Computed values

According to DFT-r2SCAN, tetragonal Al₄InP₄As (I-4, tetragonal) (keeping the GaAl₄P₄As lattice) has an elastic constant C33 of 141.1 GPa, an elastic constant C44 of 62.83 GPa, a Poisson's ratio (Hill average) of 0.297, a longitudinal speed of sound in a polycrystal of 6.976 km/s, a transverse speed of sound in a polycrystal of 3.747 km/s and an elastic Debye temperature of 452.3 K.
According to DFT-PBEsol, Ru3Ni3GeSi5 (P4mm) has an elastic constant C33 of 372.0 GPa, an elastic constant C44 of 104.9 GPa and a Poisson's ratio (Hill average) of 0.385.